Computed values

Formula & Theory & Result \\
\hline
4H-SiC with aluminum doping of 10^20.35 cm⁻³ for a growth temperature of 2200 °C and an anion share of 1 & our DFT code (r2SCAN) & common logarithm of the number of holes per cubic centimeter 20.35; log10 concentration at the solubility limit (at./cm³) 20.65; dopant supersaturation -0.303 eV \\
CdTe, doped with 10^17.75 cm⁻³ P, grown at 1000 °C with anion share 0.2 & VASP (PBEsol with hybrid band edges) & common logarithm of the number of holes per cubic centimeter 17.45; log10 of the number of compensating elementary charges per cm³ 17.29; dopant supersaturation -0.555 eV \\
beryllium-doped BAs with a dopant concentration of 10^19.6 cm⁻³, grown at 900 °C with anion share 0.35 and a hydrogen partial pressure of 10^0 bar & VASP (PBEsol with hybrid band edges) & common logarithm of the number of holes per cubic centimeter 19.60; log10 concentration at the solubility limit (at./cm³) 19.22; dopant supersaturation 0.182 eV \\
Ge:Ga (N_Ga = 10^20.08 cm⁻³, T$_{growth}$ = 800 °C) & VASP (PBEsol) & common logarithm of the number of holes per cubic centimeter 20.08; acceptor ionization energy 0.00790 eV; dopant supersaturation -0.618 eV \\
GaAs:Be (N_Be = 10^19 cm⁻³, T$_{growth}$ = 875 °C, anion share = 0.5) & VASP (PBEsol with hybrid band edges) & common logarithm of the number of holes per cubic centimeter 19.00; acceptor ionization energy 0.0202 eV; log10 concentration at the solubility limit (at./cm³) 20.15; dopant supersaturation -0.521 eV \\
850 °C-grown Si with 10^15/cm³ B doping and 10^19.2/cm³ C co-doping & VASP (PBEsol with hybrid band edges) & common logarithm of the number of holes per cubic centimeter 15.00; dopant supersaturation 1.18 eV \\
GaP, doped with 10^17.1 cm⁻³ Zn, grown at 1000 °C with anion share 0.75 and 10^−1 bar of hydrogen, annealed at 475 °C & VASP (PBEsol with hybrid band edges) & common logarithm of the number of holes per cubic centimeter 17.06; acceptor ionization energy 0.0451 eV; log10 of the number of compensating elementary charges per cm³ 15.46; dopant supersaturation -1.14 eV \\
WS$_2$:Nb (N_Nb = 10^20.56 cm⁻³, T$_{growth}$ = 1050 °C, anion share = 0.8) & VASP (PBEsol with hybrid band edges) & common logarithm of the number of holes per cubic centimeter 20.56; dopant supersaturation 0.0666 eV \\